| Compound | Space group | Functional | Result |
|---|---|---|---|
| IrCo2Fe | Fm-3m | r2SCAN | imaginary part of the interband dielectric function at 0.5 eV 39; imaginary part of the interband dielectric function at 0.75 eV 29; imaginary part of the interband dielectric function at 1 eV 22; imaginary part of the interband dielectric function at 1.25 eV 19; imaginary part of the interband dielectric function at 1.5 eV 22; imaginary part of the interband dielectric function at 2 eV 24 |
| IrCo5 | Amm2 | r2SCAN | enthalpy of formation 0.04 eV per atom |